First-principles data

[GGA-PBEsol] Ti₂Zn₅Sn (space group Pbam, No. 55), molybdenum atom occupying a titanium lattice site, substitution level 1/8: DOS within ~0.4 eV of EF = 0.386 states/eV per atom
[r2SCAN meta-GGA] Bi₃InSb₂Te₉, neutral vacant tellurium site (site 2 of 9) in a sheet, 30-atom simulation cell (remark: doubtful): electron affinity (EA) = 4.67 eV
[GGA-PBEsol] CaMnOS (100) surface (space group Cmc2₁, No. 36), 9.4 Å thick film (remark: not the ground state): electron affinity (EA) = 3.10 eV
[GGA-PBEsol] Ti₂InN MAX phase, hydrogen atom occupying a nitrogen lattice site, substitution level 1/8: DOS within ~0.4 eV of EF = 0.579 states/eV per atom
[AM05] Pt₂CuAl₂ (space group P4/mbm, No. 127): DOS within ~0.4 eV of EF = 0.246 states/eV per atom
[r2SCAN meta-GGA] Y₄CoGa₃ (space group Pmm2, No. 25), neutral vacant gallium site (site 1 of 3), 32-atom simulation cell (remark: doubtful: the result may have an error that comes from the set-up or the analysis): mean radial displacement of the defect's first coordination shell (positive outward) = 0.176 Å
[HSE06 hybrid DFT] RhSi2 (space group C2/m), Pd substituting for Rh (site 2 of 2), 1 in 12: energy of substitution = 0.90 eV
[r²SCAN+rVV10] ZrSn4S6Se4 (space group P3m1), P substituting for S (site 4 of 6), 1 in 18: total magnetic moment per cell = 1 Bohr magnetons, largest on-site spin moment = 0.454 Bohr magnetons
[r2SCAN meta-GGA] Pd7InSb2As2 (space group C2/m), neutral Pd vacancy (6-fold site), 48-atom cell: DOS within ~0.4 eV of EF = 0.333 states/eV per atom
[r2SCAN meta-GGA] HfAgZn (space group P6̄2m, No. 189), neutral vacant silver site (next to 2 Ag, 3 Hf and 6 Zn), 27-atom simulation cell: mean radial displacement of the defect's first coordination shell (positive outward) = -0.178 Å, maximum displacement of a host atom from its unrelaxed position = 0.694 Å
[HSE06 hybrid DFT] Ba₂Mg₂ScBi₄ (001) surface (space group C2/m, No. 12), 21.6 Å thick film: work function φ = 2.73 eV
[HSE06 hybrid DFT] YPd₂Au₈ (100) surface (space group C2/m, No. 12), 7.2 Å thick film (remark: doubtful: it includes the strain energy of another functional's geometry): surface energy per unit area = 1.10 J m⁻²
[r2SCAN meta-GGA] Co₂PtCu₄Al₃ (space group P3m1, No. 156), zinc atom occupying a copper lattice site (site 4 of 4), substitution level 1/12: lattice constant a = 4.068 Å, lattice parameter c = 10.02 Å, avg. dopant–NN distance (11 neighbors) = 2.705 Å, volume change per atom = 0.513 %
[HSE06 hybrid DFT] tetragonal rutile SnO₂ (101) surface, 10.7 Å thick film: theoretical lowest direct bandgap = 2.272 eV [experiment: SnO2 (P42/mnm): band gap 3.5 eV (n-type electrode)]
[PBEsol+DMFT] ZrCoNiSn (space group F-43m), Fe substituting for Co, 1 in 8: largest long-lived d-shell local moment in the paramagnetic state = 1.451 Bohr magnetons, largest instantaneous d-shell magnetic moment = 2.051 Bohr magnetons
[r2SCAN meta-GGA] YScCu₂O₂Se₂ (space group P4mm, No. 99), lanthanum atom occupying an yttrium lattice site, substitution level 1/4: lattice constant a = 3.803 Å, lattice parameter c = 8.757 Å, avg. dopant–NN distance (4 neighbors) = 2.391 Å, volume change per atom = 1.597 %
[SG4] MgTaNi₂ (110) surface (space group P4/mmm, No. 123), 8.7 Å thick film: theoretical band gap = 0.00 eV
[r²SCAN+rVV10] FeIrB (010) surface (space group Fdd2, No. 43), 9.7 Å thick film: work function φ = 5.29 eV
[r²SCAN+SOC] Ag₅In₃ (space group Cmmm, No. 65), gold atom occupying a silver lattice site (site 1 of 3), substitution level 1/20: DOS within ~0.4 eV of EF = 0.304 states/eV per atom
[HSE06 hybrid DFT] BaMgSi (space group Pnma, No. 62): theoretical band gap = 0.39 eV
[r²SCAN+D3(BJ)] ordered MoS₁.₅Se₀.₅ (space group R3m, No. 160), neutral vacant molybdenum site (site 2 of 4), 36-atom simulation cell: mean radial displacement of the defect's first coordination shell (positive outward) = -0.003 Å, maximum displacement of a host atom from its unrelaxed position = 0.131 Å
[GGA-PBEsol] YScHf₂P₄ (space group P2/m, No. 10), arsenic atom occupying a phosphorus lattice site (next to 3 Hf, 1 Sc and 2 Y), substitution level 1/16: energy of substitution = 0.51 eV
[r²SCAN+rVV10] VNiGa (space group I4mm, No. 107), neutral vanadium-on-nickel antisite defect, 27-atom simulation cell (remark: doubtful): DOS within ~0.4 eV of EF = 0.658 states/eV per atom, spin polarization ratio near the Fermi energy = -5.05 %, total magnetic moment per cell = 3.675 Bohr magnetons, largest on-site spin moment = 1.619 Bohr magnetons
[HSE06 hybrid DFT] Pb₃Cd₂S₅ (space group C2/m, No. 12): atomic volume = 24.2 Å³ per atom
[r²SCAN+D3(BJ)+SOC] NbAu4 (space group I4/m), (100) surface, 9.6 Å film: DOS within ~0.2 eV of EF = 0.613 states/eV per atom
[HSE06 hybrid DFT] FePt₃ (space group P6₃/mmc, No. 194), neutral interstitial hydrogen, 24-atom simulation cell: DOS within ~0.4 eV of EF = 0.345 states/eV per atom, spin polarization ratio near the Fermi energy = -33.56 %, total magnetic moment per cell = 31.38 Bohr magnetons, largest on-site spin moment = 3.837 Bohr magnetons
[EV93] RbCrS2O8 (space group P-3): largest on-site spin moment = 2.827 Bohr magnetons
[mBEEF] NbWTe₄ (space group P3̄m1, No. 164), neutral vacant tungsten site, supercell size: 48 atoms, reference: pure elements (remark: doubtful: it includes the strain energy of another functional's geometry): E_form = 2.48 eV
[r2SCAN meta-GGA] Gd₂Ge₂O₇ (space group C2/m, No. 12), nitrogen atom occupying an oxygen lattice site (site 3 of 3), substitution level 1/21: total magnetic moment per cell = 43 Bohr magnetons, largest on-site spin moment = 6.924 Bohr magnetons
[PBEsol+SOC] LiSbF₆ (space group R3̄, No. 148), mercury atom occupying a lithium lattice site, substitution level 1/4: total magnetic moment per cell = 0.925 Bohr magnetons, largest on-site spin moment = 0.427 Bohr magnetons, largest single-atom μ_orb (magnitude) = 0.001 Bohr magnetons
[PET-MAD-S 1.6 (machine-learned potential)] Cd₄ZnSTe₂Se₂ (space group C2, No. 5): atomic volume = 29.2 Å³ per atom
[r2SCAN meta-GGA] Mn₂Pd₆Ag (100) surface (space group C2/m, No. 12), 8.2 Å thick film (remark: not the ground state): surface energy per unit area = 1.72 J m⁻²